According to a collision-limit estimate on CCSD(T)//PBE0-D3(BJ), the gas-phase reaction WO2Cl2 → WO2Cl + Cl (remark: not checked against measurements) has an upper bound on log10(k∞/s⁻¹) at 200 °C of -30.8, an upper bound on log10(k∞/s⁻¹) at 300 °C of -22.4 and an upper bound on log10(k∞/s⁻¹) at 400 °C of -16.5.

At the r²SCAN level, a Ga atom (bonded to 5 O; 3.43 Å from the defect) at an O vacancy holding one H (charge -1; as H on metal; the missing O was bonded to 3 Ga; nearest metals Ga at 1.7 Å, Ga at 1.8 Å, Ga at 2.5 Å, Ga at 3.0 Å and Ga at 3.7 Å) in amorphous Ga2O3 (remark: such values missed their lab check; a learned potential made the glass; metals trap two of the electrons, and in HSE06 such forms are almost never as stable as charge +1) shows a ⁷¹Ga quadrupole coupling constant (C_Q) of -18.7 MHz and an EFG asymmetry parameter η of 0.69.